Computed values

## Ca3MgNi2 (C2/m)
r²SCAN+rVV10 results
free-carrier plasma energy without interband screening: 3.03 eV
minimum unscreened plasma energy over polarizations: 2.72 eV
lowest plasmon energy: 10.02 eV
LSPR quality factor −ε′/ε″ (λ = 633 nm): 0.59
total solar absorptance of an opaque surface: 37 %
luminous transmittance T_lum for a 10 nm thin film: 44 %

## La3IrPt2 (C2/m)
r²SCAN results
free-carrier plasma energy without interband screening: 4.29 eV
minimum unscreened plasma energy over polarizations: 3.45 eV
lowest plasmon energy: 10.37 eV
total solar absorptance of an opaque surface: 50 %
luminous transmittance T_lum for a 10 nm thin film: 42 %
energy width ΔE of the hyperbolic window: 0.00 eV

## CoPd2Cu (R-3m)
r²SCAN results
free-carrier plasma energy without interband screening: 6.51 eV
minimum unscreened plasma energy over polarizations: 5.90 eV
LSPR quality factor −ε′/ε″ (λ = 633 nm): 0.48
total solar absorptance of an opaque surface: 30 %
luminous transmittance T_lum for a 10 nm thin film: 20 %
energy width ΔE of the hyperbolic window: 0.00 eV

## ZrPdCuGa (F-43m)
r²SCAN results
free-carrier plasma energy without interband screening: 3.87 eV
lowest plasmon energy: 14.19 eV
interband threshold energy Eib: 0.43 eV
total solar absorptance of an opaque surface: 49 %
luminous transmittance T_lum for a 10 nm thin film: 32 %
mean interband ε″ (800–2500 nm): 26

## In2Se (Cmcm)
r²SCAN+rVV10 results
free-carrier plasma energy without interband screening: 3.86 eV
minimum unscreened plasma energy over polarizations: 2.98 eV
lowest plasmon energy: 13.06 eV
total solar absorptance of an opaque surface: 45 %
luminous transmittance T_lum for a 10 nm thin film: 20 %
energy width ΔE of the hyperbolic window: 0.00 eV

## SrRhBi2 (P4/nmm)
r²SCAN+rVV10 results
free-carrier plasma energy without interband screening: 5.53 eV
minimum unscreened plasma energy over polarizations: 1.16 eV
lowest plasmon energy: 11.42 eV
LSPR quality factor −ε′/ε″ (λ = 633 nm): 0.50
total solar absorptance of an opaque surface: 38 %
luminous transmittance T_lum for a 10 nm thin film: 40 %

## La4Pt2Au3 (P-3m1)
r²SCAN results
free-carrier plasma energy without interband screening: 3.56 eV
minimum unscreened plasma energy over polarizations: 2.72 eV
lowest plasmon energy: 11.44 eV
LSPR quality factor −ε′/ε″ (λ = 633 nm): 0.45
total solar absorptance of an opaque surface: 40 %
luminous transmittance T_lum for a 10 nm thin film: 37 %

## Pd3Cu4Au2 (C2/m)
r²SCAN results
free-carrier plasma energy without interband screening: 5.88 eV
minimum unscreened plasma energy over polarizations: 5.14 eV
LSPR quality factor −ε′/ε″ (λ = 633 nm): 0.55
total solar absorptance of an opaque surface: 33 %
luminous transmittance T_lum for a 10 nm thin film: 28 %
energy width ΔE of the hyperbolic window: 0.00 eV

## La2Rh4Ga3Sn (P-4m2)
r²SCAN results
free-carrier plasma energy without interband screening: 3.72 eV
minimum unscreened plasma energy over polarizations: 2.51 eV
lowest plasmon energy: 13.08 eV
LSPR quality factor −ε′/ε″ (λ = 633 nm): 0.07
total solar absorptance of an opaque surface: 40 %
luminous transmittance T_lum for a 10 nm thin film: 26 %

## BaNiPdGa (R3m)
r²SCAN results
free-carrier plasma energy without interband screening: 4.26 eV
minimum unscreened plasma energy over polarizations: 1.94 eV
lowest plasmon energy: 9.79 eV
LSPR quality factor −ε′/ε″ (λ = 633 nm): 0.34
total solar absorptance of an opaque surface: 41 %
luminous transmittance T_lum for a 10 nm thin film: 38 %

## CaLaIn4 (F-43m)
r²SCAN results
free-carrier plasma energy without interband screening: 3.90 eV
lowest plasmon energy: 11.43 eV
LSPR quality factor −ε′/ε″ (λ = 633 nm): 0.38
total solar absorptance of an opaque surface: 36 %
luminous transmittance T_lum for a 10 nm thin film: 23 %
mean interband ε″ (800–2500 nm): 47

## BaAu9Bi2 (R-3m)
r²SCAN results
free-carrier plasma energy without interband screening: 3.39 eV
minimum unscreened plasma energy over polarizations: 3.14 eV
lowest plasmon energy: 10.72 eV
total solar absorptance of an opaque surface: 42 %
luminous transmittance T_lum for a 10 nm thin film: 21 %
energy width ΔE of the hyperbolic window: 0.00 eV

## Ag8Zn (I4/mmm)
r²SCAN results
free-carrier plasma energy without interband screening: 8.39 eV
minimum unscreened plasma energy over polarizations: 8.19 eV
LSPR quality factor −ε′/ε″ (λ = 633 nm): 10
total solar absorptance of an opaque surface: 7 %
luminous transmittance T_lum for a 10 nm thin film: 53 %
energy width ΔE of the hyperbolic window: 0.00 eV

## CaYPt10 (Pmmm)
r²SCAN results
free-carrier plasma energy without interband screening: 5.28 eV
minimum unscreened plasma energy over polarizations: 4.71 eV
lowest plasmon energy: 21.27 eV
LSPR quality factor −ε′/ε″ (λ = 633 nm): 0.55
total solar absorptance of an opaque surface: 31 %
luminous transmittance T_lum for a 10 nm thin film: 23 %

## La2ZnAl7 (P4mm)
r²SCAN results
free-carrier plasma energy without interband screening: 4.38 eV
minimum unscreened plasma energy over polarizations: 4.30 eV
lowest plasmon energy: 13.49 eV
LSPR quality factor −ε′/ε″ (λ = 633 nm): 0.03
total solar absorptance of an opaque surface: 37 %
luminous transmittance T_lum for a 10 nm thin film: 16 %

## CaCd2In (Cmcm)
r²SCAN results
free-carrier plasma energy without interband screening: 4.35 eV
minimum unscreened plasma energy over polarizations: 3.54 eV
lowest plasmon energy: 9.61 eV
LSPR quality factor −ε′/ε″ (λ = 633 nm): 0.16
total solar absorptance of an opaque surface: 37 %
luminous transmittance T_lum for a 10 nm thin film: 15 %

## Y3Pd4Al2 (C2/m)
r²SCAN results
free-carrier plasma energy without interband screening: 3.90 eV
minimum unscreened plasma energy over polarizations: 2.79 eV
lowest plasmon energy: 12.37 eV
LSPR quality factor −ε′/ε″ (λ = 633 nm): 0.61
total solar absorptance of an opaque surface: 37 %
luminous transmittance T_lum for a 10 nm thin film: 40 %

## SrMgAu2Sn (I-4m2)
r²SCAN results
free-carrier plasma energy without interband screening: 4.96 eV
lowest plasmon energy: 9.97 eV
LSPR quality factor −ε′/ε″ (λ = 633 nm): 0.39
total solar absorptance of an opaque surface: 38 %
luminous transmittance T_lum for a 10 nm thin film: 28 %
energy width ΔE of the hyperbolic window: 0.00 eV

## La3RhIn5 (P-62m)
r²SCAN results
free-carrier plasma energy without interband screening: 2.44 eV
minimum unscreened plasma energy over polarizations: 1.75 eV
lowest plasmon energy: 12.05 eV
total solar absorptance of an opaque surface: 45 %
luminous transmittance T_lum for a 10 nm thin film: 23 %
energy width ΔE of the hyperbolic window: 0.00 eV

## Pd8B2Sb (C2/m)
r²SCAN results
free-carrier plasma energy without interband screening: 4.46 eV
minimum unscreened plasma energy over polarizations: 3.88 eV
LSPR quality factor −ε′/ε″ (λ = 633 nm): 0.44
total solar absorptance of an opaque surface: 36 %
luminous transmittance T_lum for a 10 nm thin film: 29 %
energy width ΔE of the hyperbolic window: 0.00 eV

## CrCo5P (P4/mmm)
r²SCAN results
free-carrier plasma energy without interband screening: 3.35 eV
minimum unscreened plasma energy over polarizations: 3.01 eV
lowest plasmon energy: 18.89 eV
LSPR quality factor −ε′/ε″ (λ = 633 nm): 0.08
total solar absorptance of an opaque surface: 36 %
luminous transmittance T_lum for a 10 nm thin film: 13 %

## Ru3Pt (P-6m2)
r²SCAN results
free-carrier plasma energy without interband screening: 6.91 eV
minimum unscreened plasma energy over polarizations: 5.22 eV
lowest plasmon energy: 10.28 eV
LSPR quality factor −ε′/ε″ (λ = 633 nm): 0.26
total solar absorptance of an opaque surface: 26 %
luminous transmittance T_lum for a 10 nm thin film: 8 %

## Sr2RhAgN (P4/mmm)
r²SCAN results
free-carrier plasma energy without interband screening: 4.50 eV
minimum unscreened plasma energy over polarizations: 2.84 eV
lowest plasmon energy: 9.78 eV
LSPR quality factor −ε′/ε″ (λ = 633 nm): 0.18
total solar absorptance of an opaque surface: 47 %
luminous transmittance T_lum for a 10 nm thin film: 38 %

## BaRh2P2 (C2/c)
r²SCAN results
free-carrier plasma energy without interband screening: 2.43 eV
minimum unscreened plasma energy over polarizations: 2.02 eV
lowest plasmon energy: 13.55 eV
total solar absorptance of an opaque surface: 50 %
luminous transmittance T_lum for a 10 nm thin film: 35 %
energy width ΔE of the hyperbolic window: 0.00 eV